{"formula": "Cu2AlTeSe2(1 0 0)", "sg": "Cmc21, orthorhombic", "case": "17.7-Å-thick slab", "xc": "HSE06 hybrid DFT", "remark": "doubtful: it includes the strain energy of another functional's geometry", "γ_surf [J/m2]": 0.3}
{"formula": "Cs2PbSn2Te4(0 1 0)", "sg": "C2/m, monoclinic", "case": "4.4-Å-thick slab", "xc": "HSE06 hybrid DFT", "calculated minimum vertical band gap [eV]": 1.383}